Computed values

Q: What does DFT (PBEsol) give for germanium replacing iridium at the pure edge (1/2)⟨110⟩ dislocation in cubic Ir [Fm-3m] (slip vector 1/2⟨110⟩ on (111), line sense along ⟨112⟩, one defect per 9.4 Å of dislocation length)?
A: The Ge nearest-neighbour distance in bulk is 2.71 Å and the Löwdin charge of Ge in the bulk is -0.38 e.

Q: What does r2SCAN ΔSCF on HSE06 geometries give for the mean line of the regular Si atoms inside the Si0.25Ge0.75 in a stack of SiO₂ on unstrained Si₀.₂₅Ge₀.₇₅(001) (remark: one small model of the interface; the alloy is an ordered stand-in)?
A: The E_VBM(Si₀.₂₅Ge₀.₇₅) − ECL(Si 2p), calibrated to one measured line is 99.84 eV.

Task: estimate the PBE0-D3(BJ)//ωB97X-D3(BJ) result for the gas-phase dissociative ionization e⁻ + HfEtCl2 → HfCl2⁺ + C2H5 + 2 e⁻ (remark: not checked against measurements).
Answer: thermodynamic energy threshold E_thr at 0 K 10.34 eV

Task: estimate the rev-vdW-DF2 result for the CH₃CNHCH₂ adsorbate on the Ni/Si-terminated NiSi(111) facet.
Answer: d_min(C–Si), adsorbate C to surface Si 1.90 Å, d_max(C-N) within the adsorbate 1.46 Å and intra-adsorbate C–C bond length 1.50 Å

Task: estimate the HISS result for nitrogen vacancy near the interface of (0001)-oriented GaN with Al₂O₃ (6.1 Å into the GaN from interface 2 (N-face (000-1) GaN against Al₂O₃), site bonded to 4 Ga) (remark: one site in one model; shallow levels aren't counted).
Answer: stable charge state at the VBM of GaN 3 e and stable defect charge state at EF = EC of GaN -1 e

Task: estimate the r2SCAN-D4/SMD//B3LYP-D4 result for the aq. reaction producing NH₃ + Hf(OH)₃(OOH) from H₂O₂ + Hf(OH)₃(NH₂) (undissociated solutes at 1 mol L⁻¹ in pure water, no explicit solvent molecules) (remark: checked against only a few measurements).
Answer: G(products) − G(reactants) at 25 °C -82.5 kJ/mol

Q: What does rev-vdW-DF2//r2SCAN+rVV10 give for the reaction HCl(g) → Cl(surface) + 1/2 H2(g) on germanium (100) surface, initially bare with p(2×2) buckled dimers, with 12.5 × 10¹⁴ Cl atoms/cm² adsorbed (1.28 nm² supercell) (remark: r2SCAN+rVV10 missed its lab check on metals; a rebuilt layer, which a real surface needn't reach)?
A: The mean ΔE_rxn from zero up to this coverage is -0.75 eV.

Q: What does r2SCAN+rVV10 give for antipolar orthorhombic (Pbca) ZrO2 with Ce on 6.25% of the cation sites, with the dopants filling adjacent cation planes in turn, normal to the polar phase's c axis (Zr₃₀Ce₂O₆₄ supercell, cell shape and volume relaxed to zero stress)?
A: The shortest cell edge in the pseudocubic setting is 5.063 Å, the intermediate pseudocubic lattice constant is 5.107 Å and the longest cell edge in the pseudocubic setting is 5.278 Å.

Q: What does r2SCAN meta-GGA give for Cuᵢ migration in orthorhombic MoN [Pnma] (a > c > b) (remark: not checked against measurements; the perfect host can distort, which makes this less sure)?
A: The Em along [010] is 2.00 eV, the migration barrier within the (100) plane is 2.15 eV, the activation energy for migration in three dimensions is 2.21 eV and the highest saddle-point energy along the Cu diffusion path relative to bulk Cu is 8.53 eV.

Q: What does HSE06 hybrid DFT give for a Crᵢ center in diamond cubic Si (charge +1, spin 5/2, about Td symmetry, nucleus: Si with 4 Si at 2.33 to 2.42 Å and 1 Cr at 2.47 Å, 2.47 Å from the atom with the most spin, mean of 4 alike)?
A: The local spin population from Voronoi analysis is 0.091 electrons, the PAW-sphere s spin population of the atom is -0.004 electrons, the p-orbital spin population in the atom's PAW sphere is 0.017 electrons and the Nd↑ − Nd↓ in the atom's PAW sphere is 0.009 electrons.

Task: estimate the DFT (PBEsol) result for La2Zn5Sn [Cmcm] (r2SCAN structure, axes a < c < b).
Answer: vF (Fermi-surface average) 3.80 ×10⁵ m/s

Q: What does r2SCAN+rVV10 give for the reaction [CH3O3S]* + Ru(tmm)(CO)3 → [CH3O3S]Ru(tmm)(CO)2* + CO (Ru(tmm)(CO)3 = tricarbonyl(trimethylenemethane)ruthenium) at a full inhibitor layer of methanesulfonic acid (bound by MeSO3H + NH2* → CH3SO3* + NH3; 3.4 per nm²), less one molecule per cell, on NH₂/NH-terminated amorphous Si₃N₄ (4.3 NH₂/nm², 4.3 NH/nm²) (surface cell area 1.16 nm²) (remark: an unconfirmed saddle; one patch of a glass that a learned potential made; the slab has a lower form)?
A: The Bader charge on the reacting O atom in the transition state is -1.40 e, the Bader charge on the reacting Ru atom in the transition state is 0.89 e and the Bader charge on the reacting C atom in the transition state is 1.13 e.

Task: estimate the ωB97X-D3(BJ) result for the complex formed between RuF₅ and SiCl₃ prior to the gas-phase abstraction yielding RuF₄ and SiCl₃F (quintet).
Answer: entropy difference ΔS vs. free reactants (298 K, 1 bar) -164.0 J/(mol K), additional inter-reactant Ru–Cl bond distance 2.48 Å, Ru-Cl Mayer bond order (extra bond between the reactants) 0.55, Hirshfeld group charge Q of the atoms originating from the first reactant -0.22 e and integrated spin density on the atoms of reactant 1 3.05

Q: What does PBEsol on HSE06 geometries give for the mean line of the regular O atoms inside the amorphous Y2O3 in a stack of amorphous Y₂O₃ film on amorphous SiO₂ (remark: one small model of the interface)?
A: The RMS deviation of per-atom initial-state O 1s shifts from their mean is 0.17 eV.

Task: estimate the r2SCAN with HSE06 band edges result for interstitial K in ZnInGaO4 [R3m] (in the growth that favours it most, with chemical potentials relative to the elements of -1.24 eV for K) (remark: a lower state may be missing; not checked against measurements).
Answer: formation energy at the VBM for charge state +1 1.52 eV and energy of defect formation with the Fermi level at the gap centre 3.04 eV

Task: estimate the RPBE result for the (50-54) twin boundary in WC-type TaN (remark: not checked against measurements; a lower structure may exist; the cut leaves faces that lie above the crystal's plain ones).
Answer: separation work 3.38 J m-2